DFT results

Compound & System & Functional & Remark & Result \\
\hline
bare Ru(0001) surface & tricarbonyl(trimethylenemethane)ruthenium adsorbed on a full inhibitor layer of butanal (bound by butanal → C4H7O* + ½ H2; 3.8 per nm²), less one molecule per cell,, supercell area 1.57 nm², p$_{gas}$ = 10 Pa & transition-state theory on optB88-vdW//r2SCAN+rVV10 & not checked against measurements; with estimated vibrations & log10 of the equilibrium site occupancy (fraction of sites) by the intact molecule at 250 °C, neglecting reactions -8.4 \\
amorphous SiO2 with 4.1 OH per nm² & (2,4-dimethylpentadienyl)(ethylcyclopentadienyl)ruthenium adsorbed on a full inhibitor layer of butylphosphonic acid (bound by BuPO3H2 + OH* → PC4H10O3* + H2O; 3.4 per nm²), less one molecule per cell,, 1.45 nm² cell, gas at 10 Pa & transition-state theory on HSE06-D3(BJ)//r2SCAN+rVV10 & not checked against measurements; one patch of a glass that a learned potential made; the slab has a lower form; with estimated vibrations & log10 of the equilibrium site occupancy (fraction of sites) by the intact molecule at 250 °C, neglecting reactions -6.3 \\
amorphous Si3N4 with 4.3 NH2 and 4.3 NH per nm² & MoO2Cl2 adsorbed on a full inhibitor layer of benzenethiol (bound by PhSH + NH2* → C6H5S* + NH3; 3.4 per nm²), 1.16 nm² cell, gas at 10 Pa & transition-state theory on r2SCAN+rVV10 & not checked against measurements; one patch of a glass that a learned potential made; the slab has a lower form; with estimated vibrations & log10 of the equilibrium site occupancy (fraction of sites) by the intact molecule at 400 °C, neglecting reactions -8.9 \\
amorphous Al$_2$O$_3$ surface with an OH density of 7.2 nm⁻² & MoO2Cl2 adsorbed on a full inhibitor layer of (diethylamino)trimethylsilane (bound by SiMe3(NEt2) + H* → SiC3H9* + C4H11N; 2.7 per nm²), less one molecule per cell,, supercell area 1.11 nm², p$_{gas}$ = 10 Pa & transition-state theory on ωB97M-V//r2SCAN+rVV10 & not checked against measurements; one patch of a glass that a learned potential made; the slab has a lower form; with estimated vibrations & log10 of the equilibrium site occupancy (fraction of sites) by the intact molecule at 400 °C, neglecting reactions -4.3 \\
bare W(110) surface & trimethylaluminium adsorbed on a full inhibitor layer of aniline (bound by aniline → C6H6N* + ½ H2; 2.0 per nm²), less one molecule per cell,, supercell area 1.48 nm², p$_{gas}$ = 10 Pa & transition-state theory on r2SCAN+rVV10 & not checked against measurements; with estimated vibrations & log10 of the equilibrium site occupancy (fraction of sites) by the intact molecule at 250 °C, neglecting reactions 0.0 \\
amorphous HfO2 with 6.7 OH per nm² & MoO2Cl2 adsorbed on a full inhibitor layer of 3-hexyne (bound by hexyne + H* → C6H11*; 2.5 per nm²), 1.19 nm² cell, gas at 10 Pa & transition-state theory on r2SCAN+rVV10 & not checked against measurements; one patch of a glass that a learned potential made; with estimated vibrations & log10 of the equilibrium site occupancy (fraction of sites) by the intact molecule at 400 °C, neglecting reactions -10.1 \\
bare Mo(110) surface & MoO2Cl2 adsorbed on a full inhibitor layer of diethyl sulfide (bound by Et2S → C2H5S* + C2H5*; 2.6 per nm²), less one molecule per cell,, supercell area 1.54 nm², p$_{gas}$ = 10 Pa & transition-state theory on rev-vdW-DF2//r2SCAN+rVV10 & not checked against measurements; the reference layer relaxed to a lower form; with estimated vibrations & log10 of the equilibrium site occupancy (fraction of sites) by the intact molecule at 400 °C, neglecting reactions 0.0 \\